Simulation summary

| formula | space group | functional | remark | result |
|---|---|---|---|---|
| titanium tribromide | P6₃/mcm | r²SCAN+rVV10 | the magnetic order is undecided | maximum local magnetic moment 0.87 Bohr magnetons; μ_0M 0.10 T; energy of the lowest non-ferromagnetic order relative to the ferromagnetic state 0.0 meV per magnetic atom |
| AgFeCl₆ (silver iron chloride) | P-1 | r²SCAN+U+rVV10 | - | maximum local magnetic moment 3.88 Bohr magnetons; μ_0M 0.00 T; energy of the lowest non-ferromagnetic order relative to the ferromagnetic state -6 meV per magnetic atom |
| TiPtBe₂ intermetallic | Fm-3m | r²SCAN | - | maximum local magnetic moment 0.24 Bohr magnetons; μ_0M 0.00 T; absolute value of the spin polarization at E_F 0.0 %; energy of the lowest non-ferromagnetic order relative to the ferromagnetic state -3.5 meV per magnetic atom |
| Ba₅V₅O₁₄ (barium vanadium oxide) | P-3m1 | r²SCAN+U | the magnetic order is undecided | maximum local magnetic moment 1.81 Bohr magnetons; μ_0M 0.23 T |
| GdZnTl | P63/mmc | r²SCAN | - | maximum local magnetic moment 7.27 Bohr magnetons; μ_0M 1.25 T; absolute value of the spin polarization at E_F 7 %; energy of the lowest non-ferromagnetic order relative to the ferromagnetic state 3 meV per magnetic atom |
| CrMnPdPt intermetallic | P4mm | r²SCAN | - | maximum local magnetic moment 4.04 Bohr magnetons; μ_0M 0.00 T; absolute value of the spin polarization at E_F 0.0 %; energy of the lowest non-ferromagnetic order relative to the ferromagnetic state -306 meV per magnetic atom |
| Mg₅Co₂O₈ (magnesium cobalt oxide) | Immm | r²SCAN+U | - | maximum local magnetic moment 2.61 Bohr magnetons; μ_0M 0.00 T; energy of the lowest non-ferromagnetic order relative to the ferromagnetic state -5 meV per magnetic atom |
| Fe₆GaGe (iron gallium germanide) | P4/mmm | r²SCAN | - | maximum local magnetic moment 2.65 Bohr magnetons; μ_0M 1.78 T; absolute value of the spin polarization at E_F 20 %; energy of the lowest non-ferromagnetic order relative to the ferromagnetic state 119 meV per magnetic atom |